Calculated properties

Within transition-state theory on optB88-vdW//r²SCAN+rVV10 (no better than guessing on published processes), the initial uptake of dicarbonyl(cyclopentadienyl)(ethyl)ruthenium with no inhibitor on clean Mo(110) compared with amorphous SiO2 with an OH density of 4.1 nm⁻² (P_prec = 10 Pa) (remark: r2SCAN+rVV10 missed its lab check on sticking probabilities; first steps on ideal surfaces, not a film's selectivity; one patch of a glass that a learned potential made; the slab has a lower form; this approach missed its lab check on selectivity; uptake on Mo(110) may be too high; uptake on SiO2 is rough) is found to have a log10 of the uptake rate on Mo(110) over that on SiO2 (150 °C) of 3.1, a log10 of the uptake rate on Mo(110) over that on SiO2 (250 °C) of 3.5 and a log10 of the uptake rate on Mo(110) over that on SiO2 (350 °C) of 3.8.